First-principles data

Within PET-OMat-S (machine-learned potential), MnCo$_2$Sn$_3$ (No. 65) is found to have a formation energy of -0.1 eV/atom.
Within PBEsol, LaLuY$_2$O$_6$ (No. 6) (ε_[100] = -1%, uniaxial) is found to have a lowest optical phonon at the zone centre (negative if imaginary) of 81.26 cm⁻¹, a mean electronic relative permittivity of 4.663 and a long-wavelength refractive index (mean over directions) of 2.159.
Mn6N (P-31m) was studied in SevenNet-l3i5 (machine-learned potential), where its elastic constant C44 equals 63.03 GPa, its Poisson's ratio (Hill average) equals 0.238, its longitudinal speed of sound in a polycrystal equals 5.162 km/s, its transverse speed of sound in a polycrystal equals 3.027 km/s and its elastic Debye temperature equals 456.4 K.
NbWRhAl (No. 99) was studied in PBEsol, where its resistivity times mean free path, ρλ (in the basal plane) equals 9.120 10⁻¹⁶ Ω m² and its resistivity times mean free path, ρλ (along c) equals 17.32 10⁻¹⁶ Ω m².